With RPBE + Boltzmann transport, we obtain for LuCu2 [Imma] (remark: the same calculation in r2SCAN missed its lab check) a λ_a at 295 K, electron mean free path from (ρλ)_a/ρ_ph,a of 7.26 nm, an electron mean free path λ along b at 295 K, from the ρλ product and the phonon-limited resistivity of 8.18 nm, an EMFP at 295 K, ∥ c (ρλ product / phonon-limited resistivity) of 6.75 nm, a λ_e along a (current-weighted, T = 295 K) of 8.23 nm, an electron mean free path along [010], weighted by contribution to the current, at 295 K of 9.42 nm and a c-axis electron mean free path at 295 K (current-weighted average) of 7.49 nm.